Simulation summary

TiCrNiAl (F-43m), +1.2% uniaxial strain along [001] / AM05+SOC / net spin moment 0.42 μB/atom
D019 Ni3In, +4.5% biaxial strain in the (11-20) plane / HSE06 / net spin moment 0.53 μB/atom